DFT results

Q: What does PBEsol give for a single Mg adatom on α-cristobalite SiO2(101) with 2.4 OSiMe3 and 2.4 OH per nm² (unreacted with the surface) (remark: the same calculation in r2SCAN+rVV10 missed its lab check; an atom lies within the surface)?
A: The adatom adsorption energy vs. free atom, sign chosen so that positive means bound is 0.11 eV.